Computed values

[PET-OMat-S (machine-learned potential)] monoclinic ordered NiSi₀.₂₅Ge₀.₇₅ [Pm]: energy relative to the composition-weighted average of NiGe and NiSi in their Pnma forms = 8.880 meV atom⁻¹